crystal	system	theory	remark	ΔE_elec(triplet − singlet) [eV]
gaseous Zr(NEtMe)3⁻	singlet, anion of: tris(ethylmethylamido)zirconium	ωB97M-V//ωB97X-D3(BJ)	more diffuse functions might bind the anion more	0.34
gaseous Ir(NH2)2⁻	singlet, anion of: diamidoiridium	ωB97M-V//ωB97X-D3(BJ)	-	0.22
gaseous RhCp(PF3)	name: (cyclopentadienyl)(trifluorophosphine)rhodium	r2SCAN-D4//ωB97X-D3(BJ)	a ground state's spin is unsure	-0.07
gaseous IrO2F	name: fluorodioxoiridium	ωB97M-V//ωB97X-D3(BJ)	-	0.32
gaseous IrClBr3⁺	singlet, cation of: tribromochloroiridium	r2SCAN-D4//ωB97X-D3(BJ)	-	0.42
gaseous Rh(C2H4)2⁺	singlet, cation of: bis(ethylene)rhodium	ωB97M-V//ωB97X-D3(BJ)	a ground state's spin is unsure	-0.07
gaseous Ti(OEt)3⁻	singlet, anion of: triethoxotitanium	PBE0-D3(BJ)//ωB97X-D3(BJ)	-	0.11
gaseous Sc(SH)	name: (sulfanyl)scandium	B2GP-PLYP-D3(BJ)//ωB97X-D3(BJ)	a ground state's spin is unsure	0.08
gaseous HfHCl2⁻	singlet, anion of: dichlorohydridohafnium	B2GP-PLYP-D3(BJ)//ωB97X-D3(BJ)	-	0.31
gaseous LaMe	name: methyllanthanum	ωB97M-V//ωB97X-D3(BJ)	-	0.30
gaseous Pd(OH)⁻	singlet, anion of: hydroxopalladium	r2SCAN-D4//ωB97X-D3(BJ)	-	0.50
gaseous VCl3(NMe2)⁺	singlet, cation of: trichloro(dimethylamido)vanadium	ωB97M-V//ωB97X-D3(BJ)	-	0.43
gaseous SeOF⁻	singlet, anion of: fluorooxoselenium	B2GP-PLYP-D3(BJ)//ωB97X-D3(BJ)	-	0.26
gaseous ZrOF⁻	singlet, anion of: fluorooxozirconium	ωB97M-V//ωB97X-D3(BJ)	-	0.56
gaseous HfCp2(OMe)⁻	singlet, anion of: bis(cyclopentadienyl)(methoxo)hafnium	B2GP-PLYP-D3(BJ)//ωB97X-D3(BJ)	more diffuse functions might bind the anion more; the ion is at best metastable	0.80
gaseous Ti(NH2)3⁻	singlet, anion of: triamidotitanium	B2GP-PLYP-D3(BJ)//ωB97X-D3(BJ)	a ground state's spin is unsure; more diffuse functions might bind the anion more; the ion is at best metastable	-0.08